Simulation summary

Q: What does DFT-HSE06 give for Na5AuCl4 (I4/mmm)?
A: The calculated band gap is 2.31 eV.

Task: estimate the DFT-HSE06 result for C10H13NO6 (P1).
Answer: calculated band gap 5.41 eV

Q: What does DFT-HSE06 give for LaPt2GeSb (P21/m)?
A: The calculated band gap is 0.00 eV.

Task: estimate the DFT-HSE06 result for Tb4GaSbS9 (Aea2) (remark: 4f levels left out).
Answer: calculated band gap 3.13 eV
Measurements on it find a band gap of 2.44 eV (orthorhombic).

Q: What does DFT-HSE06 give for Eu2SiN3 (Cmce)?
A: The calculated band gap is 0.09 eV.

Q: What does DFT-HSE06 give for Ca2Ti3O8 (C2/m)?
A: The calculated band gap is 4.42 eV.

Task: estimate the DFT-HSE06 result for Mg3VO4 (Pm-3m).
Answer: calculated band gap 2.84 eV

Q: What does DFT-HSE06 give for Pt2Te3 (R-3m)?
A: The calculated band gap is 0.00 eV.

Task: estimate the DFT-HSE06 result for MnVCl6 (P1).
Answer: calculated band gap 1.52 eV

Q: What does DFT-HSE06 give for C15H14BrMnN2O3S (P-1)?
A: The calculated band gap is 3.66 eV.

Task: estimate the DFT-HSE06 result for EuMoF6 (R-3).
Answer: calculated band gap 0.53 eV

Task: estimate the DFT-HSE06 result for Mn2VSbO6 (P21/c).
Answer: calculated band gap 3.13 eV

Q: What does DFT-r2SCAN give for Sr4AgSn (C2/c)?
A: The calculated band gap is 0.00 eV.

Task: estimate the DFT-HSE06 result for Y3IrO6 (R-3).
Answer: calculated band gap 3.85 eV

Task: estimate the r2SCAN+U result for MgCo2(PO4)2F2 (P-1).
Answer: calculated band gap 1.19 eV

Q: What does DFT-HSE06 give for Sc6O2N (R-3)?
A: The calculated band gap is 0.00 eV.

Q: What does DFT-HSE06 give for KHg(OCN)3 (Pnma)?
A: The calculated band gap is 4.77 eV.

Q: What does DFT-HSE06 give for K2SrOsO6 (I4/m)?
A: The calculated band gap is 2.20 eV.

Task: estimate the DFT-HSE06 result for YFeCoSi2 (I-4m2).
Answer: calculated band gap 0.00 eV

Task: estimate the DFT-r2SCAN result for LaRh2Cu4 (I4/mmm).
Answer: calculated band gap 0.00 eV

Task: estimate the DFT-HSE06 result for YNiP (P-6m2).
Answer: calculated band gap 0.00 eV

Q: What does DFT-HSE06 give for BaSr2ZrO5 (Immm)?
A: The calculated band gap is 4.57 eV.

Q: What does DFT-HSE06 give for ZnGaCl4 (P-1)?
A: The calculated band gap is 4.24 eV.

Task: estimate the DFT-HSE06 result for LiMg2ScSe4 (P2/m).
Answer: calculated band gap 1.95 eV

Task: estimate the DFT-r2SCAN result for Zr15N16 (P-1).
Answer: calculated band gap 0.00 eV

Q: What does r2SCAN+rVV10 give for BaSr2Al2Sb4 (C2/m)?
A: The calculated band gap is 0.00 eV.

Q: What does DFT-HSE06 give for ordered Hg0.5Cd0.5Te (Pmn21)?
A: The calculated band gap is 0.72 eV.

Task: estimate the DFT-r2SCAN result for Ba8RhAu2Ga (Cmmm).
Answer: calculated band gap 0.00 eV

Q: What does DFT-HSE06 give for C4H14F4N2O2V (P-1)?
A: The calculated band gap is 4.21 eV.

Q: What does DFT-HSE06 give for Li5CoH8 (Cmmm)?
A: The calculated band gap is 3.58 eV.

Task: estimate the DFT-HSE06 result for Fe2ZrGe (Fm-3m).
Answer: calculated band gap 0.00 eV

Task: estimate the DFT-HSE06 result for FePdAu2 (P4/mmm).
Answer: calculated band gap 0.00 eV